Calculated properties

## Hf₄Zr₃C₂N₅ (Cm), sulfur substitutional on carbon (S_C) (next to 3 Hf and 3 Zr), substitution level 1/6
PBEsol results
substitution energy E_sub: -0.2 eV

## Pd3Te, (110) film, about 14 Å thick, with Zr for the outermost Pd
PBEsol results
remark: doubtful: the cells may differ in a second way, such as a distortion that only some of them made, so their differences needn't come from the stated change
E_vac − E_F: 4.6 eV

## AlBPSb (P3m1)
r2SCAN results
bulk elastic modulus: 93 GPa

## Hf₂O (Pnnm), nitrogen substitutional on oxygen (N_O), substitution level 1/8
r2SCAN+D3(BJ) results
substitution energy E_sub: 1.5 eV

## Sc₅Co (C2/m), (110) surface plane, d_slab = 12.4 Å
r2SCAN results
E_vac − E_F: 2.9 eV

## IrGe₂ (C2/m), neutral germanium vacancy (V_Ge) (site 2 of 3), supercell of 36 atoms
rev-vdW-DF2 results
remark: doubtful
DOS near E_F (about ±0.4 eV): 0.395 states/eV per atom

## RbHoS₂ (R3̄m), (112̄0) surface plane, d_slab = 4.0 Å
PBEsol results
remark: not the ground state
maximum local spin moment: 3.812 Bohr magnetons

## PtPd2In (P4/mmm), neutral In-on-Pt antisite, 32-atom cell, from the pure elements
TM results
remark: doubtful: it includes the strain energy of another functional's geometry
E_form: -1.0 eV

## TiPo (P6₃/mmc), (112̄0) surface plane, d_slab = 3.7 Å
HSE06 results
remark: doubtful: it includes the strain energy of another functional's geometry
specific surface energy: 0.4 J/m2

## ZrRuAu₂ (P4/mmm), neutral ruthenium vacancy (V_Ru), 32-atom host supercell, chemical potentials taken from the elemental phases
PBEsol results
E_form: 1.5 eV

## YRu₆P₄ (P6̄m2), neutral phosphorus vacancy (V_P) (6-fold site), supercell of 33 atoms
PBEsol results
remark: doubtful: the average over energy may be far from the value at the Fermi level itself, and can even change the other way
DOS near E_F (about ±0.4 eV): 0.606 states/eV per atom

## Sr₄MgIn₃ (R3̄m)
HSE06 results
remark: doubtful: it includes the strain energy of another functional's geometry
formation energy from the elements: -0.4 eV atom⁻¹